Simulation summary

Q: What does HSE06 give for a Cl-on-Sb substitution in ordered AlSb0.75As0.25 (space group P-43m, No. 215) (an ordered alloy)?
A: The nearest-neighbour distance d_NN of Cl (neighbour: Al), charge +2 is 2.44 Å, the chlorine displacement from the lattice site in the +2 charge state is 0.40 Å, the nearest-neighbour distance d_NN of Cl (neighbour: Al), charge 0 is 2.35 Å and the chlorine displacement from the lattice site in the 0 charge state is 1.07 Å.